As2MnY6 (P31m), Zn_As defect, 1 in 6 by HSE06 => DOS near EF (about ±0.4 eV) 0.425 states/eV per atom, degree of spin polarisation around EF 21.72 %, total magnetization of the cell 2.022 Bohr magnetons, max. atomic spin moment ms 3.952 Bohr magnetons
BaSr3Pd (Pm-3m), neutral Pd vacancy, 35-atom cell, from the pure elements by HSE06 (remark: doubtful: it includes the strain energy of another functional's geometry) => formation energy E_f 1.4 eV
CoNbTi2 (Cmmm) by HSE06 => DOS near EF (about ±0.4 eV) 0.763 states/eV per atom
Heusler GdInPd2(110), 9.5 Å film by r2SCAN => net spin moment 1.8 μB/atom
Ge2Si5Sn (I-42m), Sb_Si defect (next to 4 Si), 1 in 25 by r2SCAN => a 5.663 angstrom, c 11.30 angstrom, average bond length at the dopant site (4 nearest neighbors) 2.574 angstrom, volumetric strain based on volume per atom 1.396 %
C15 ScIr2 (Fd-3m), Lu substituting for Sc, 1 in 8 by r2SCAN => substitution energy -0.2 eV
Ag3Mg3Zn2(100) (Immm), 8.3 Å film by r2SCAN => surface energy per unit area 1.0 J/m²
Cu2NiPd(11-20) (R-3m), 7.8 Å film by AM05 => net spin moment 0.1 μB/atom
NbMo2S2Se4 (Cm), sheet, 1 layer by rVV10 => E_form -0.7 eV/atom
W2Sn2Te3S5 (P1) by HSEsol => calculated band-gap energy 0.0 eV
Ni4O8SiSn (F-43m) by HSE06 => max. atomic spin moment ms 1.709 Bohr magnetons
IrNiScY (F-43m) by HSE06 => DOS near EF (about ±0.2 eV) 0.428 states/eV per atom, Fermi velocity averaged over the Fermi surface 7.361 10⁵ m/s
Fe15Ni (Pm-3m) by r2SCAN => DOS near EF (about ±0.4 eV) 0.647 states/eV per atom, degree of spin polarisation around EF -56.08 %, max. atomic spin moment ms 2.829 Bohr magnetons
ZrNb3Al2C2 (P3m1), P substituting for C (next to 3 Nb and 3 Zr), 1 in 8 by PBEsol => DOS near EF (about ±0.4 eV) 0.406 states/eV per atom
CGe2La2Ru2 (C2/m), S_C defect, 1 in 4 by PBEsol => substitution energy -1.7 eV
CoFeNi5Pt (Immm) by MACE-MPA-0 (machine-learned potential) => aggregate shear-wave velocity VS 3.162 km/s, Debye characteristic temperature from elastic data 461.4 K